Calculated properties

- CaZnOS (calcium zinc oxysulfide) (P63mc): SevenNet-0+D3(BJ) (machine-learned potential) (remark: without LO-TO splitting) highest optical phonon frequency at Γ 578 cm-1
- Cd3Hg2SeTe4 (R3m): Stillinger-Weber (force field) (remark: without LO-TO splitting) highest optical phonon frequency at Γ 233 cm-1
- CuZnGe (F-43m): HSE (remark: without LO-TO splitting) highest optical phonon frequency at Γ 201 cm-1
- SrPtO3 (Imma), -2% biaxial strain parallel to (100): GGA-PBEsol (remark: without LO-TO splitting) highest optical phonon frequency at Γ 676 cm-1
- CdPb3Se3Te (R3m): r²SCAN (remark: without LO-TO splitting) highest optical phonon frequency at Γ 174 cm-1
- 2H-YCuO2 (P63/mmc), +1.6% biaxial strain in the (10-10) plane: GGA-PBEsol (remark: without LO-TO splitting) highest optical phonon frequency at Γ 701 cm-1
- MgHgZn2Se4 (P-4m2): GGA-PBEsol (remark: without LO-TO splitting) highest optical phonon frequency at Γ 314 cm-1
- CaRu2P2 (I4/mmm), cell parameters taken from YbRu2P2: r²SCAN (remark: without LO-TO splitting) highest optical phonon frequency at Γ 401 cm-1
- delafossite ScCuO2 (R-3m): GGA-PBEsol (remark: without LO-TO splitting) highest optical phonon frequency at Γ 693 cm-1
- Ba2CdIn (Fm-3m): HSE (remark: without LO-TO splitting) highest optical phonon frequency at Γ 88 cm-1
- Mg2Pt3Zn3 (Amm2): GGA-PBEsol (remark: without LO-TO splitting) highest optical phonon frequency at Γ 347 cm-1
- ordered W0.8Mo0.2 (Fmmm): PET-OMAD-S (machine-learned potential) (remark: without LO-TO splitting) highest optical phonon frequency at Γ 230 cm-1
- In2Bi2Se5 (P-3m1), -4.5% biaxial strain in the (0001) plane, other dimensions held: r2SCAN+D3(BJ) (remark: without LO-TO splitting) highest optical phonon frequency at Γ 195 cm-1
- ordered Ga0.4Al0.6As (Cm): GFN1-xTB (tight binding) (remark: without LO-TO splitting) highest optical phonon frequency at Γ 343 cm-1
- Ca2Al2Se5 (Ima2): MACE-MPA-0 (machine-learned potential) (remark: without LO-TO splitting) highest optical phonon frequency at Γ 353 cm-1
- Cd5HgSe4Te2 (P3m1): PET-OMat-S (machine-learned potential) (remark: without LO-TO splitting) highest optical phonon frequency at Γ 179 cm-1